Calculated properties

Formula  Symmetry  System  Functional  Remark  Result
TaCl5 adsorbed on Al-terminated Al3Ta(110) precovered with 7.2 CH3 per nm²  -  1.4 nm² cell  rev-vdW-DF2  the layer has a lower arrangement that the search missed; a rough estimate, and no saddle; the path's top lies elsewhere  energy required to push the molecule through the adsorbed layer, relative to the gas 1.58 eV
monoclinic hafnia  -  Ti–F complex (Ti_{Hf}–F_{O}), charge -1, spin 1, on the O site with 3 Hf at a mean 2.08 Å, about C1 symmetry, nucleus: Hf with 7 O at 2.07 to 2.27 Å, 3.31 Å from the atom with the most spin  DD-PBE0 on HSE06 geometries  -  spin density integrated over the atom's Voronoi cell 0.011 electrons
oxygen vacancy in amorphous mixed In–Si oxide, metal ratio In:Si = 5:1  -  mean across sites  HISS  a learned potential made the glass; leaves out levels buried in the valence band, so may be too shallow; some of its traps are shallow in r2SCAN, and may ionise in a larger cell  occupied Kohn-Sham defect level with respect to the conduction band edge, charge 0 -1.73 eV
4H-silicon carbide  -  O–Al complex (O_{C}–Al_{Si}), 4H polytype, charge +1, on the Si site with 4 C at 1.88 to 1.89 Å and the C site with 4 Si at 1.88 to 1.90 Å, atom: C with 3 Si at 1.84 to 1.87 Å and 1 Al at 1.94 Å, 1.9 Å from the defect  r²SCAN  -  ground-state Bader charge of C -2.79 e; C Bader charge variation ΔQ with respect to the perfect lattice -0.06 e
bare Pd(111)  -  ordered monolayer of the thiol C10H5F17S (R-SH → RS* + ½ H2, R = 1H,1H,2H,2H-perfluorodecyl), 2.54 molecules per nm², 1 per cell  r2SCAN+rVV10 on rev-vdW-DF2 geometries  not checked against measurements; r2SCAN+rVV10's magnetism here may be an artefact  monolayer formation energy per molecule from the uncoated substrate and the vapor (negative values favorable) -2.71 eV; work function Φ of the uncoated substrate 5.34 eV
silicon-I  -  Sb–S complex (Sb_{Si}–S_{Si}), charge 0, spin 1/2, about C3v symmetry, nucleus: Si with 4 Si at 2.34 to 2.36 Å, 5.83 Å from the atom with the most spin, mean of 3 alike  r2SCAN on HSE06 geometries  the cell is far too small for this state  spin density integrated over the atom's Voronoi cell 0.005 electrons
low quartz (silicon dioxide)  -  Na–C complex (Na_{i}–C_{Si}), most stable geometry for each charge state  HSE06  the pair may not be bound; the supercell may bias an open shell's anisotropy; it may have changed its form; not checked against measurements  defect level E(+2/+1) − Ev, (001) biaxial strain of -2% 0.173 eV
rutile stannic oxide  P4_2/mnm, no. 136  vacancy–Nb complex (V_{Sn}–Nb_{Sn}), charge -2, spin 1/2, about C1 symmetry, nucleus: O with 3 Sn at 2.07 to 2.08 Å, 2.62 Å from the atom with the most spin  HSE06  -  ¹⁷O A-tensor eigenvalue of smallest magnitude -0.78 MHz; oxygen-17 hyperfine interaction tensor eigenvalue with the middle absolute value -1.50 MHz; ¹⁷O A-tensor eigenvalue of largest magnitude -37.0 MHz; A_iso^core(¹⁷O) 9.75 MHz
(0001) β-Si3N4 bearing 6.0 Si-H bonds and 6.0 NH groups per nm²  -  etch step (*N)2(*NH)SiH + HF(g) + NH3(g) → (*N)2SiHF···*NH2 + NH3(g) (HF adding across the Si-N back bond (to *NH), with NH3 as the proton's relay), in-plane cell area of 1.50 nm²  r2SCAN+rVV10  charges from the smooth valence density  AIM atomic charge of the reacting Si at the TS geometry 3.04 e; AIM atomic charge of the reacting F at the TS geometry -0.88 e
O vacancy near an interface of the ZrO2/SiO2/Si(001) stack  -  2.3 Å into the amorphous SiO2 from interface 3, the second interface of SiO2 with ZrO2, at a site bonded to 2 Si, Fermi level at the VBM of Si, against O2 molecules  HSE06  one site in one model; includes a wider rearrangement of the stack; not converged with the cell's size; not checked against measurements  E_f (q = +2) 5.58 eV
rhombohedral gallium(III) oxide  R-3c, no. 167  corundum prototype, [0001] tensile test, uniaxial stress state  r²SCAN  past the first instability in r2SCAN  volumetric strain at a tensile strain of 12.5% 7.4 %; volumetric strain at a tensile strain of 15% 9.2 %; volumetric strain at a tensile strain of 17.5% 11.0 %; volumetric strain at a tensile strain of 20% 13.8 %; volumetric strain at a tensile strain of 21.2% 15.1 %; volumetric strain at a tensile strain of 22.5% 17.5 %
reaction MoO2(acac)2* + O* → MoO2(CH3C(O)CHC(CH2)O)(acac)* + OH* on Mo(321) precovered with 7.8 O per nm²  -  1.67 nm² cell, acac: acetylacetonate  optB88-vdW//rev-vdW-DF2  the same calculation in rev-vdW-DF2 missed its lab check on clean surfaces' barriers; the layer rearranges into a higher form than its reference, and a lower one may exist; no saddle, and the path may rise further  energy of the highest point on the proposed path relative to the reactants adsorbed separately 1.43 eV
SiH2I2(ads) → SiH2I(ads) + I(ads) on Si-terminated tetragonal MoSi2(112), (CH3)3CN-precovered at 2.4 nm⁻²  -  A = 1.65 nm²  harmonic transition-state theory on r2SCAN+rVV10//rev-vdW-DF2  the same calculation in rev-vdW-DF2 missed its lab check on clean surfaces' barriers; any barrier to entering the layer is left out  log10 of the reactive uptake coefficient at 300 °C, excluding site blocking by the layer -4.8
wurtzite aluminum nitride  P6_3mc, no. 186  Y–C complex (Y_{Al}–C_{N}), charge +3, C1 symmetry, atom: the defect's C, with 1 N, 2 Al and 1 Y as neighbours  r²SCAN  the structure may be metastable in r2SCAN  highest single-atom vibrational wavenumber with all other atoms frozen 879 cm^-1; Einstein-oscillator wavenumber ν̃_E for one atom vibrating along its second-stiffest axis in an otherwise rigid lattice 711 cm^-1; lowest principal Einstein frequency of the atom with the rest of the lattice held fixed 457 cm^-1
gaseous ZnC7H14O, the monomer of Zn4(C5H9O)4(Et)4 (C5H9O has SMILES [O-]CC1CCC1)  -  from the crystal with space group I41/a, 2 formula units per primitive cell  rev-vdW-DF2  -  dipole moment magnitude 1.72 D; lowest ω_harm 14 cm^-1
N_O in amorphous Ga-Zn oxide (Ga:Zn = 1:1)  -  mean across sites  HISS  a learned potential made the glass; not checked against measurements, and a related check on crystals missed; a single hole may be bound too weakly  correlation energy U 0.64 eV